Computed values

In$_{3}$BN$_{4}$ [P3m1]
functional: SevenNet-0 (machine-learned potential)
remark: without LO-TO splitting
top zone-centre optical mode: 1126 1/cm

NbTi$_{3}$Si$_{8}$ [Pmm2]
functional: PET-OMAD-S (machine-learned potential)
remark: without LO-TO splitting
top zone-centre optical mode: 456 1/cm

hcp cobalt [P6$_{3}$/mmc], (0001)-plane biaxial strain: +3.6%
functional: r2SCAN meta-GGA
remark: doubtful: the result may have an error that comes from the set-up or the analysis; without LO-TO splitting
top zone-centre optical mode: 119 1/cm

calcite-type FeBO3 [R-3c]
functional: MACE-MPA-0 (machine-learned potential)
remark: not the ground state; without LO-TO splitting
top zone-centre optical mode: 1101 1/cm

Pd$_{4}$PtGe [P$\bar{6}$m2]
functional: MACE-MPA-0 (machine-learned potential)
remark: without LO-TO splitting
top zone-centre optical mode: 212 1/cm

InGaAl2N4 [P-42m]
functional: DFT (PBE)
remark: without LO-TO splitting
top zone-centre optical mode: 654 1/cm

W$_{2}$MoSi$_{6}$ [C2/m], (010)-plane biaxial strain: +0.5%
functional: DFT (PBEsol)
remark: without LO-TO splitting
top zone-centre optical mode: 437 1/cm

VMo$_{2}$TaC$_{4}$ [R3m]
functional: PET-OMAD-S (machine-learned potential)
remark: without LO-TO splitting
top zone-centre optical mode: 704 1/cm